[r2SCAN with HSE06 band edges] Ag2 Be1 Ge1 Se4 (I-4), Ge-site Sb (Sb_Ge): number of singly occupied orbitals in the +1 charge state = 0.00, number of singly occupied orbitals in the 0 charge state = 1, number of singly occupied orbitals in the -1 charge state = 0.00
[r2SCAN with HSE06 band edges] Ba2 Mg1 Mo1 O6 (Fm-3m), Mg-site Li (Li_Mg): number of singly occupied orbitals in the +2 charge state = 1, number of singly occupied orbitals in the +1 charge state = 0.00, number of singly occupied orbitals in the -1 charge state = 0.00
[r2SCAN with HSE06 band edges] silver(III) oxide (Ag2O3) (Fdd2), Ag self-interstitial (Ag_i): number of singly occupied orbitals in the +2 charge state = 1, number of singly occupied orbitals in the +1 charge state = 0.00
[r2SCAN with HSE06 band edges] strontianite (strontium carbonate) (Pnma), O-site Cl (Cl_O), 4c (0.1, 0.25, 0.59): number of singly occupied orbitals in the +1 charge state = 0.00, number of singly occupied orbitals in the 0 charge state = 1, number of singly occupied orbitals in the -1 charge state = 0.00
[r2SCAN with HSE06 band edges] H1 K2 S4 Sb1 Zn1 (P-1), S-site Br (Br_S), lattice site 2i, frac. coords [0.01, 0.8, 0.29]: number of singly occupied orbitals in the +1 charge state = 0.00, number of singly occupied orbitals in the 0 charge state = 1, number of singly occupied orbitals in the -1 charge state = 0.00
[r2SCAN with HSE06 band edges] As2 O6 Sr1 (P-31m), As self-interstitial (As_i): number of singly occupied orbitals in the +5 charge state = 0.00, number of singly occupied orbitals in the +3 charge state = 0.00, number of singly occupied orbitals in the +1 charge state = 0.00, number of singly occupied orbitals in the 0 charge state = 1, number of singly occupied orbitals in the -1 charge state = 0.00
[r2SCAN+rVV10 with HSE06 band edges] Bi2 Ge2 Se5 (P-3m1), Se vacancy (V_Se), 2d (1/3, 2/3, z) with z = 0.41 (remark: further charges may be stable; By its imaginary polar vibration the perfect crystal would distort at 0 K, and these numbers are for the undistorted form): number of singly occupied orbitals in the +2 charge state = 0.00, number of singly occupied orbitals in the +1 charge state = 1, number of singly occupied orbitals in the 0 charge state = 0.00
[r2SCAN with HSE06 band edges] BaAlNbO5 (C2/c), Al vacancy: number of singly occupied orbitals in the +3 charge state = 0.00, number of singly occupied orbitals in the +2 charge state = 1, number of singly occupied orbitals in the +1 charge state = 0.00, number of singly occupied orbitals in the -3 charge state = 0.00
[r2SCAN+rVV10 with HSE06 band edges] B2 Ba1 Se4 (Cccm), Se-site F (F_Se), Wyckoff position 8l (0.25, 0.89, 0): number of singly occupied orbitals in the +1 charge state = 0.00, number of singly occupied orbitals in the 0 charge state = 1, number of singly occupied orbitals in the -1 charge state = 0.00
[r2SCAN with HSE06 band edges] B-Ta2O5 (C2/c), O vacancy, site 8f at 0.11 0.45 0.97 (remark: further charges may be stable): number of singly occupied orbitals in the +2 charge state = 0.00, number of singly occupied orbitals in the +1 charge state = 1, number of singly occupied orbitals in the 0 charge state = 0.00
[r2SCAN+rVV10 with HSE06 band edges] Al3 As5 Ba3 (R-3c), As vacancy (V_As), 18e site (0.63, 0, 0.25) (remark: further charges may be stable): number of singly occupied orbitals in the +3 charge state = 0.00, number of singly occupied orbitals in the +2 charge state = 1, number of singly occupied orbitals in the +1 charge state = 0.00, number of singly occupied orbitals in the 0 charge state = 1, number of singly occupied orbitals in the -1 charge state = 0.00
[r2SCAN+rVV10 with HSE06 band edges] Sr2GeSe4 (Ama2), Li on Sr's site, site 4b at 0.25 0.19 0.45 (remark: further charges may be stable): number of singly occupied orbitals in the 0 charge state = 1, number of singly occupied orbitals in the -1 charge state = 0.00
[r2SCAN+rVV10 with HSE06 band edges] Ag1 In1 Mg2 Se4 (I-42m), In-site Zn (Zn_In): number of singly occupied orbitals in the 0 charge state = 1, number of singly occupied orbitals in the -1 charge state = 0.00
[r2SCAN with HSE06 band edges] Cu2CdGeSe3S (Cm), Ge vacancy: number of singly occupied orbitals in the +2 charge state = 0.00, number of singly occupied orbitals in the 0 charge state = 0.00, number of singly occupied orbitals in the -1 charge state = 1
[r2SCAN with HSE06 band edges] α-PbO2-type GeO2 (Pbcn), As on Ge's site (remark: further charges may be stable): number of singly occupied orbitals in the +1 charge state = 0.00, number of singly occupied orbitals in the 0 charge state = 1
[r2SCAN with HSE06 band edges] zinc arsenate (Zn3(AsO4)2) (P2_1/c), Zn-on-As antisite defect (Zn_As): number of singly occupied orbitals in the +2 charge state = 3, number of singly occupied orbitals in the +1 charge state = 0.00, number of singly occupied orbitals in the 0 charge state = 1, number of singly occupied orbitals in the -1 charge state = 2, number of singly occupied orbitals in the -2 charge state = 1, number of singly occupied orbitals in the -3 charge state = 0.00
[r2SCAN with HSE06 band edges] NdOCl (P4/nmm), C on O's site (remark: further charges may be stable): number of singly occupied orbitals in the -2 charge state = 0.00
[r2SCAN with HSE06 band edges] Mg3WN4 (Pmn21), Mg vacancy, site 2a at 0 0.16 0: number of singly occupied orbitals in the -1 charge state = 1, number of singly occupied orbitals in the -2 charge state = 0.00
[r2SCAN with HSE06 band edges] strontium aluminum niobate (Sr2AlNbO6) (Fm-3m), Nb-site vanadium: number of singly occupied orbitals in the +2 charge state = 0.00, number of singly occupied orbitals in the +1 charge state = 1, number of singly occupied orbitals in the 0 charge state = 0.00, number of singly occupied orbitals in the -1 charge state = 1, number of singly occupied orbitals in the -2 charge state = 2
[r2SCAN with HSE06 band edges] Mg1 P2 (P4_32_12), P-site Ge (Ge_P), 8b (0.2, 0.72, 0.44): number of singly occupied orbitals in the +1 charge state = 0.00, number of singly occupied orbitals in the 0 charge state = 1, number of singly occupied orbitals in the -1 charge state = 0.00
[r2SCAN+rVV10 with HSE06 band edges] stannite-type Cu2HgSiTe4, Si vacancy (V_Si): number of singly occupied orbitals in the -2 charge state = 2, number of singly occupied orbitals in the -3 charge state = 1
[r2SCAN with HSE06 band edges] Bi1 Ca2 Ga1 O6 (P2_1/c), Ga-on-Bi antisite defect (Ga_Bi): number of singly occupied orbitals in the +2 charge state = 0.00, number of singly occupied orbitals in the +1 charge state = 1, number of singly occupied orbitals in the 0 charge state = 0.00, number of singly occupied orbitals in the -2 charge state = 0.00
[r2SCAN with HSE06 band edges] diamond-cubic Ge (Fd-3m), Sr on Ge's site (remark: further charges may be stable): number of singly occupied orbitals in the 0 charge state = 0.00, number of singly occupied orbitals in the -1 charge state = 1
[r2SCAN with HSE06 band edges] Ca3N2 (R-3c), Li on Ca's site: number of singly occupied orbitals in the +2 charge state = 1, number of singly occupied orbitals in the +1 charge state = 0.00, number of singly occupied orbitals in the -1 charge state = 0.00
[r2SCAN with HSE06 band edges] calcium metavanadate (CaV2O6) (C2/m), vanadium self-interstitial: number of singly occupied orbitals in the +5 charge state = 0.00, number of singly occupied orbitals in the +4 charge state = 1, number of singly occupied orbitals in the +3 charge state = 2, number of singly occupied orbitals in the +2 charge state = 3, number of singly occupied orbitals in the +1 charge state = 4, number of singly occupied orbitals in the 0 charge state = 3
[r2SCAN with HSE06 band edges] Cu2 S3 Se1 Sn1 Zn1 (P1), Se-site N (N_Se) (remark: further charges may be stable): number of singly occupied orbitals in the 0 charge state = 1, number of singly occupied orbitals in the -1 charge state = 0.00
[r2SCAN with HSE06 band edges] AgBiSCl2 (Cmcm), Bi vacancy: number of singly occupied orbitals in the -2 charge state = 1, number of singly occupied orbitals in the -3 charge state = 0.00
[r2SCAN with HSE06 band edges] ordered Sc0.25Ga0.75N (Cm), N-on-Ga antisite defect (N_Ga), at (0.5, 0, 0.49), Wyckoff 2a (remark: further charges may be stable): number of singly occupied orbitals in the +2 charge state = 0.00, number of singly occupied orbitals in the +1 charge state = 1, number of singly occupied orbitals in the 0 charge state = 0.00, number of singly occupied orbitals in the -1 charge state = 1
[r2SCAN with HSE06 band edges] cubic sodium sulfide, Cu in an interstitial position (Cu_i): number of singly occupied orbitals in the +2 charge state = 1, number of singly occupied orbitals in the +1 charge state = 0.00, number of singly occupied orbitals in the -1 charge state = 0.00
[r2SCAN with HSE06 band edges] ordered CuIn0.5Al0.5S2 (I-42m), Al-site Si (Si_Al) (remark: further charges may be stable): number of singly occupied orbitals in the +1 charge state = 0.00, number of singly occupied orbitals in the 0 charge state = 1
[r2SCAN with HSE06 band edges] trilithium heptaphosphide (Li3P7) (P2_12_12_1), P vacancy (V_P), at (0.03, 0.94, 0.57), Wyckoff 4a (remark: further charges may be stable): number of singly occupied orbitals in the +1 charge state = 0.00, number of singly occupied orbitals in the -1 charge state = 0.00, number of singly occupied orbitals in the -2 charge state = 1, number of singly occupied orbitals in the -3 charge state = 0.00
[r2SCAN with HSE06 band edges] Mg1 Na6 S4 (P6_3mc), S vacancy (V_S), Wyck. 2b, frac. coords. 1/3 2/3 0.06 (remark: further charges may be stable): number of singly occupied orbitals in the +2 charge state = 0.00, number of singly occupied orbitals in the +1 charge state = 1, number of singly occupied orbitals in the 0 charge state = 0.00